First-principles data

r2SCAN+SOC run on monoclinic OsHBr6 (space group C2/m) finished: magnetic moment = 0.00 μB/atom
LDA run on YAgS2 (space group Pmm2), on the lattice of YAgSe2 (remark: doubtful: the gap is so narrow that the bands may be crossed or inverted) finished: calculated smallest direct gap = 0.857 eV
r2SCAN+rVV10 run on monoclinic SnGe3Se3Te (space group Pm), -2.4% biaxial strain in the (001) plane, other dimensions held finished: lowest optical phonon at the zone centre (negative if imaginary) = 35.25 cm⁻¹
LDA run on orthorhombic SrIn4AgPd2 (space group Immm) finished: volume = 21.2 Å³/atom
optPBE-vdW run on tetragonal RuPtAl2 (space group P4/mmm) finished: density of states within about 0.2 eV of the Fermi level = 0.195 states/eV per atom, mean Fermi velocity = 6.820 10⁵ m/s, shear modulus (Hill average) = 103.3 GPa, Young's modulus (Hill average) = 263.8 GPa, elastic constant C11 = 332.4 GPa, elastic constant C12 = 128.0 GPa
HSE06 run on monoclinic In2Ti2O7 (space group C2/m), -2% biaxial strain in the (001) plane finished: calculated band gap = 4.90 eV
PBEsol run on Y2AuZn (space group P4/mmm) finished: bulk modulus = 80 GPa
TASK run on Sn3Ge8Pb (space group P3m1) finished: calculated band gap = 0.00 eV